Simulation summary

formula	system	theory	remark	ΔE at s = 0.23 Å relative to the starting configuration [meV per 4-atom cell]	ΔE at s = 0.47 Å relative to the starting configuration [meV per 4-atom cell]	ΔE at s = 0.72 Å relative to the starting configuration [meV per 4-atom cell]	ΔE at s = 1.21 Å relative to the starting configuration [meV per 4-atom cell]	ΔE at s = 1.57 Å relative to the starting configuration [meV per 4-atom cell]
monolayer GeS in the SnS structure	at +1% biaxial strain, uniform polarization reversal at fixed lattice, s is the path length over all atoms	r2SCAN+rVV10	not checked against measurements	113.7	434.6	619.1	285.8	247.9